{"compound": "gas-phase dissociative electron attachment e⁻ + Ti(NCO)(NMe2)3 → Ti(NCO)(NMe2)2 + NMe2⁻", "method": "B2GP-PLYP-D3(BJ)//ωB97X-D3(BJ)", "remark": "not checked against measurements", "reaction threshold energy from thermochemistry at 0 K [eV]": 3.19}
{"compound": "amorphous In-Ga-Zn oxide (In:Ga:Zn = 2:1:2)", "system": "O atom (bonded to 1 In, 1 Ga and 2 Zn; to 1 Ga and 2 Zn without the defect; 2.81 Å from the defect) at interstitial H (charge -1; as H on metal; nearest metals Zn at 1.6 Å, Ga at 2.9 Å, In at 3.0 Å, Zn at 3.0 Å and In at 3.5 Å)", "method": "LAK on r2SCAN geometries", "remark": "such values missed their lab check; a learned potential made the glass; usually not the lowest form at this charge", "nuclear quadrupole coupling constant C_Q of ¹⁷O [MHz]": -2.41}
{"compound": "IrCl(CO)3* → IrCl(CO)2* + CO* on CH3-precovered (5.9 nm⁻²) Al/Ir-terminated IrAl(110)", "system": "in-plane cell area 1.02 nm²", "method": "rev-vdW-DF2", "remark": "this method missed its lab check on clean surfaces' barriers", "activation energy (Ea) relative to the adsorbed reactant state [eV]": 0.37, "ETS − E(gas-phase reactant) [eV]": -2.25, "difference in gas-referenced transition-state energy between the covered and clean surfaces (covered − clean) [eV]": 0.69}
{"compound": "diamond-cubic Ge", "space_group": "Fd-3m", "system": "interstitial P, charge -1", "method": "HSE06", "remark": "rough, as its electronic state depends on the k-points", "shortest P–Ge distance around P (×2) [Å]": 2.22, "P–Ge distance (3rd to 4th nearest Ge atoms) [Å]": 2.74, "d(P–Ge) for the 5th–6th nearest Ge atoms [Å]": 2.97}
{"compound": "aqueous reaction Si(NH2)2(OH)-NHSiH3 + F⁻ (Si–N cleavage, SiN_x cluster model)", "system": "6 extra explicit H2O, [etchant] = 1 M, associative pathway", "method": "PBE0-D3(BJ)/SMD//B3LYP-D4", "remark": "this method missed its lab check; in ωB97M-V/SMD it lies below a neighboring minimum, so is no barrier from that side", "Gibbs free energy of TS3 (Si-N bond cleavage and H transfer) relative to the separated reactants at 25 °C [kJ/mol]": 37.0}
{"compound": "amorphous multicomponent oxide with In, Ga and Zn cations in a mole ratio of 2:1:1", "system": "H atom (neighbours In at 1.75 Å (which has 4 O); nearest O at 2.59 and 2.73 Å; H at 2.29 Å) at two interstitial H from a split H2 (charge 0; as one H on metal and a hydroxyl; the metals nearest to either H are In at 1.7 Å, Zn at 2.5 Å, Ga at 2.6 Å, In at 2.6 Å and Ga at 3.0 Å)", "method": "LAK on r2SCAN geometries", "remark": "such values missed their lab check, which had only other elements; a learned potential made the glass; the structure isn't a minimum in HSE06", "²H NMR quadrupolar coupling parameter C_Q [MHz]": 0.056, "electric field gradient asymmetry parameter": 0.10}
{"compound": "monolayer of NbOI2-type NbOClI (Cl and I on alternate bridges, with the metals paired across Cl)", "system": "PE phase, fully optimized cell", "method": "LDA", "remark": "not checked against measurements; it has no polar well", "energy difference ΔE (this structure minus the polar one) [meV per 8-atom cell]": 0.0}
{"compound": "a bilayer of H-WSeTe (Te-W-Se from the bottom) on H-WSeTe (Se-W-Te from the bottom) sliding from AbA BcB to AbA CaC stacking", "system": "sites lettered from the bottom, anions in capitals", "method": "LDA", "remark": "not checked against measurements; the LDA lacks long-range dispersion", "interlayer binding energy Eb [meV/Å²]": 12.32}
{"compound": "an O vacancy near the interface of Al2O3 on 4H-SiC(0001)", "system": "2.9 Å into the amorphous Al2O3 from interface 1, the Si face, (0001), of 4H-SiC against Al2O3, total charge +1, reaction: H in the O vacancy → the vacancy + H on a nearby anion", "method": "HSE06", "remark": "one path at one site in one model; not checked against measurements", "ETS − EIS [eV]": 2.23, "reverse activation energy [eV]": 1.19, "reaction energy, ΔE [eV]": 1.04}
{"compound": "freestanding (010)-oriented Hf0.5Zr0.5O2 thin film 6 cation layers thick, cut from the ferroelectric orthorhombic Pca2_1 phase", "system": "c as the polar axis, Hf layers alternating with Zr layers, each surface carrying 2 adsorbed HCl per 27 Å²", "method": "PBEsol on r2SCAN+rVV10 geometries", "remark": "not checked against measurements; the bare film is only metastable", "integral adsorption energy per HCl, starting from the uncovered film (negative for exothermic uptake) [eV]": -1.737}
{"compound": "sapphire (Al2O3)", "system": "Hg replacing Al, N↑ − N↓ equivalent to 1 μB at q = -2 and 0 μB at q = -3", "method": "r2SCAN", "remark": "such energies were too low in their lab check", "vertical photoionization energy for electron emission from charge state -3 [eV]": 1.95, "classical (Franck-Condon) emission energy for radiative hole capture at charge -3 [eV]": 5.20}
{"compound": "zinc-blende SiGe", "space_group": "F-43m", "system": "Au on Si's site, an ordered alloy, net spin 1 μB at charge 0 and 0 μB at charge -1", "method": "HISS", "remark": "the spin is unsure; a lower electronic state was found; such barriers missed their lab check, and real ones can be far lower", "non-radiative electron-capture barrier by Marcus theory, starting from charge state 0 [eV]": 0.67, "non-radiative hole-capture barrier by Marcus theory, starting from charge state -1 [eV]": 0.39}
{"compound": "antipolar orthorhombic (Pbca) HfO2 with Y on 6.25% of the cation sites and compensating vacancies on 1.56% of the O sites, the dopants filling adjacent cation planes in turn normal to the polar phase's c axis", "system": "fully relaxed Hf30Y2O63 supercell", "method": "PBEsol", "shortest pseudocubic lattice parameter [Å]": 5.009, "pseudocubic lattice parameter bpc, with apc ≤ bpc ≤ cpc [Å]": 5.073, "longest edge of the pseudocubic cell [Å]": 5.227}
{"compound": "amorphous Ga-Zn oxide (Ga:Zn = 1:5)", "system": "Zn atom (bonded to 4 O; 3.52 Å from the defect) at an O vacancy holding one H (charge +1; as H on metal; the missing O was bonded to 1 Ga and 2 Zn; nearest metals Zn at 1.7 Å, Zn at 1.8 Å, Ga at 2.9 Å, Zn at 3.0 Å and Zn at 3.5 Å)", "method": "r2SCAN", "remark": "such values missed their lab check; a learned potential made the glass; the sign means little, as η is near 1", "⁶⁷Zn C_Q [MHz]": -17.0, "electric field gradient asymmetry parameter": 0.93}
{"compound": "Cr adatom on Al(100)", "method": "PBEsol", "remark": "the same calculation in r2SCAN+rVV10 missed its lab check on metal adatoms", "adatom adsorption energy, E_ads = E(slab+atom) − E(slab) − E(atom) [eV]": -2.865}
{"compound": "orthorhombic-phase (100) Hf0.5Zr0.5O2 on top of a-SiO2", "system": "O vacancy (charge +1; spin moment 1 μB; 4.5 Å into the orthorhombic Hf0.5Zr0.5O2 from the interface; nearest its centre are Zr at 2.2 Å, Hf at 2.2 Å and Hf at 2.4 Å) in a stack", "method": "PBEsol on HSE06 geometries", "remark": "atoms' shifts narrowly missed their lab check; one small model of the interface; the alloy is an ordered stand-in", "initial-state Zr 3d binding energy shift due to the defect, for a single atom 2.2 Å from the defect centre [eV]": 0.06, "initial-state Hf 4f binding energy shift due to the defect, for a single atom 2.2 Å from the defect centre [eV]": 0.25, "initial-state Hf 4f binding energy shift due to the defect, for a single atom 2.4 Å from the defect centre [eV]": 0.04, "initial-state O 1s binding energy shift due to the defect, for a single atom 2.4 Å from the defect centre [eV]": 0.32, "defect-induced O 1s XPS binding energy shift in the initial-state approximation, averaged over the 4 atoms forming the lower-valued of 2 sets located 2.7 Å from the center of the defect [eV]": 0.21, "defect-induced ΔEB(O 1s) (initial state, one atom 2.7 Å from the defect center, higher of 2 distinct values there) [eV]": 0.28}
{"compound": "TaB2", "space_group": "P6/mmm, no. 191", "system": "C interstitial migration, easiest diffusion direction, lying in (001)", "method": "r2SCAN + harmonic transition-state theory", "remark": "not checked against measurements; the real crystal is probably full of vacancies, unlike this ideal one; most of the impurity would be trapped at vacancies, so a measured diffusivity would be lower", "log10 of the diffusion coefficient in m²/s at 100 °C": -14.9, "log10 of the diffusion coefficient in m²/s at 400 °C": -11.3, "log10 of the diffusion coefficient in m²/s at 800 °C": -9.7, "activation energy for diffusion from the Arrhenius slope at 400 °C [eV]": 0.59, "log₁₀[D₀/(m² s⁻¹)] at 400 °C": -6.9}
{"compound": "wurtzite Al0.67Sc0.33N(0001) thin-film capacitor with its top and bottom Mo(110) electrodes shorted together", "system": "8 cation planes thick, ordered alloy with zigzag chains of the rarer cation, bcc Mo strained to fit the film, abrupt single-domain model, with Al in place of the metal of the electrode's first plane at its top interface, polarized toward the top interface, at the interface that the polarization points away from", "method": "r2SCAN+rVV10", "remark": "not checked against measurements; an electrode reconstructed", "number of contacts per unit area between film Sc and electrode Mo atoms [per nm²]": 15.7, "d_min(Sc_film–Mo_electrode) [Å]": 2.75, "avg. contact length, film Sc to electrode Mo [Å]": 3.28}
{"compound": "HfSiO4", "space_group": "I41/amd", "system": "B on Si's site next to Ti on Hf's site, charge -1, C2v symmetry, atom: the defect's B, with 4 O as neighbours", "method": "r2SCAN", "Einstein wavenumber ν̃_E in the stiffest direction with the remaining atoms held fixed [cm-1]": 814, "Einstein wavenumber along the intermediate principal axis (all other atoms fixed) [cm-1]": 773, "lowest vibrational wavenumber from the single-atom partial Hessian (all other atoms frozen) [cm-1]": 694}
{"compound": "Ta(CH₃O)(NH₂) adsorbed on (101̄1)-oriented ε-TaN terminated by nitrogen atoms", "method": "rev-vdW-DF2", "net Bader charge of the adsorbate [e]": 0.63, "adsorption-induced work function change at a coverage of one adsorbate per 1.12 nm² [eV]": -0.78, "wavenumber of the stiffest harmonic adsorbate mode [cm-1]": 3414}
{"compound": "elementary step HCOOH* → HCO* + OH* over Mo(321) in the presence of 2.7 preadsorbed CH2CHCH2 species per nm²", "system": "in-plane cell area 1.11 nm²", "method": "RPBE//rev-vdW-DF2", "remark": "any barrier to entering the layer is left out", "ETS − E(gas-phase reactant) [eV]": -0.07}
{"compound": "GaN", "space_group": "P63mc, no. 186", "system": "copper on the gallium sublattice at a threading screw dislocation with b = [0001], b = [0001], line direction [0001], lowest-energy core found, one defect every 10.4 Å along the line", "method": "HSE06 on r2SCAN geometries", "remark": "the same calculation in r2SCAN missed its lab check in Si", "binding energy to the dislocation (positive = attractive) for a mid-gap Fermi level, charge state +1 at the core and -1 in the bulk [eV]": 3.35, "defect–dislocation interaction energy at defect charge q = +1, with attraction counted as positive [eV]": 5.27, "defect–dislocation interaction energy at defect charge q = 0, with attraction counted as positive [eV]": 3.76, "defect–dislocation interaction energy at defect charge q = -2, with attraction counted as positive [eV]": 2.18}
{"compound": "Al_Si at the coincidence-site-lattice interface between Si-terminated NiSi2(111) and O-terminated α-quartz SiO2(0001)", "system": "substituting at the Si site of greatest compression, areal density one solute per 0.88 nm², 7:4 cell matching, rotation angle 19.1°, SiO2 in-plane strains of 2.4% and 2.4%", "method": "r2SCAN", "remark": "not checked against measurements; an idealized interface, with no sites tried inside the SiO2; the partner has distorted", "bulk-to-segregation-site energy difference for the solute, substitutional in bulk NiSi2 as reference (negative = exothermic segregation) [eV]": -0.19}
{"compound": "amorphous multicomponent oxide with In, Ga and Zn cations in a mole ratio of 1:3:2", "system": "In atom (bonded to 6 O at 2.12 to 2.24 Å), quenched structure 6, no defects", "method": "HSE06 on r2SCAN geometries", "remark": "such values missed their lab check, which had only other elements; a learned potential made the glass", "¹¹⁵In C_Q [MHz]": 143}